{"compound": "antipolar orthorhombic (Pbca) ZrO2 with Sr on 6.25% of the cation sites and compensating vacancies on 3.12% of the O sites, with the dopants filling adjacent cation planes in turn, normal to the polar phase's c axis", "system": "no external stress, supercell composition Zr30Sr2O62", "method": "r2SCAN+rVV10", "remark": "not checked against measurements", "energy difference from the polar Pca2_1 phase, E − E(Pca2_1) [meV per formula unit]": -6.0}
{"compound": "α-cristobalite SiO2(101) with 4.9 single silanols per nm²", "system": "reaction Ga-O-H* + Hf(NMe2)4 → Ga-O-Hf(NMe2)3* + HNMe2 (next cycle's ligand exchange; following O-H* + GaMe3 → O-GaMe2* + CH4 and then O-GaMe2* + H2O → O-GaMe(OH)* + CH4 and then O-GaMe(OH)* + H2O → O-Ga(OH)2* + CH4; the grafted Ga is bonded to one O and one OH of the surface), 1.63 nm² cell", "method": "RPBE//r2SCAN+rVV10", "remark": "not checked against measurements; other bonds change too", "reaction energy ΔE, separated reactants → separated products [eV]": -0.34, "reaction energy ΔE, separated reactants → adsorbed products (before desorption) [eV]": -0.89, "E_des of the gaseous product [eV]": 0.54}
{"compound": "θ-CuAl2 with Cl substituted on Al sites at the (112)[1-10] symmetric tilt grain boundary", "system": "one segregated atom for every 0.83 nm² of boundary", "method": "DFT-PBEsol", "remark": "not checked against measurements; the fracture surfaces are metastable", "Rice-Wang change in work of separation per solute atom, solute left in its as-cleaved position (negative if embrittling) [eV]": -1.95}
{"compound": "Br2-induced oxidation in water of the Ga–As linkage in a GaCl2(H2O)–AsH2 cluster representing GaAs", "system": "with 3 extra water molecules treated explicitly, 1 mol L⁻¹ etchant, oxidation via a multistep mechanism", "method": "PBE0-D3(BJ)/SMD//B3LYP-D4", "remark": "this method missed its lab check; in ωB97M-V/SMD it lies below a neighboring minimum, so is no barrier from that side; includes the metal's uptake of water; the metal may hold too few waters", "Gibbs energy of the hydrogen-transfer transition state TS5 referenced to infinitely separated reactants at 25 °C [kJ mol⁻¹]": -133.4}